First-principles data

Calculations on trigonal As2 Mn2 Zn1 [P-3m1] (single point on the r2SCAN geometry) with B3LYP yield a calculated band gap of 1.47 eV.